Calculated properties

| formula | space group | system | method | result |
|---|---|---|---|---|
| beta′-MoO3 | - | face: (0 0 1), u: Mo 4 | r2SCAN+U with 4 eV on Mo | η_OER 1.33 V; ΔG_O* − ΔG_OH* 2.23 eV; free energy of adsorption ΔG_ads of OH 2.56 eV |
| O5SrV2 | #59 | face: (0 1 0) | r2SCAN+U | η_OER 1.83 V; ΔG_O* − ΔG_OH* 0.40 eV; free energy of adsorption ΔG_ads of OH -0.22 eV |
| Li5Fe7O12 | C2 | face: (1 0 1), u: Fe 4 | r2SCAN+U with 4 eV on Fe | η_OER 1.04 V; ΔG_O* − ΔG_OH* 2.27 eV; free energy of adsorption ΔG_ads of OH 0.68 eV |
| Tb2CrSbO7 | Imma | face: (1 0 1) | r2SCAN+U | η_OER 0.35 V; ΔG_O* − ΔG_OH* 1.58 eV; free energy of adsorption ΔG_ads of OH 1.23 eV |
| Fe4O9Ti2 | #1 | - | r2SCAN+U | η_OER 1.30 V; ΔG_O* − ΔG_OH* 2.53 eV; free energy of adsorption ΔG_ads of OH 0.23 eV; abs(ΔG_O* − ΔG_OH* − 1.6 eV) 0.93 eV |
| Co3La4O9 | #62 | u: Co 4.3 | r2SCAN+U with 4.3 eV on Co | η_OER 0.70 V; ΔG_O* − ΔG_OH* 1.93 eV; free energy of adsorption ΔG_ads of OH 0.42 eV |
| Fe3MnO5 | #63 | u: Mn 0 | r2SCAN+U with 0 eV on Mn | η_OER 0.91 V; ΔG_O* − ΔG_OH* 2.14 eV; free energy of adsorption ΔG_ads of OH 0.02 eV |
| perovskite CrLuO3 | - | face: (0 1 0) | r2SCAN+U | η_OER 1.48 V; ΔG_O* − ΔG_OH* 0.74 eV; free energy of adsorption ΔG_ads of OH -1.09 eV |
| GdCrO4 | I41/amd | - | r2SCAN+U | η_OER 1.50 V; ΔG_O* − ΔG_OH* 0.64 eV; free energy of adsorption ΔG_ads of OH -0.42 eV |